a substrate-free ZrO$_2$ film 8 cation layers thick, cut parallel to the (112) plane of the tetragonal P42/nmc crystal (hkl for a 3.6 × 3.6 × 5.2 Å cell, ε$_{biax}$ = +3%, bare) was studied in r²SCAN+rVV10 (remark: not checked against measurements; it may have no barrier to the lower form; only metastable), where its surface excess stress parallel to the cell edge of length 5.24 Å (positive values indicate tension) equals -5.47 N/m, its surface stress perpendicular to the 5.24 Å cell edge (tensile positive) equals 1.94 N/m and its abs. shear surface stress (along the 5.24 Å cell axis) equals 0.03 N/m.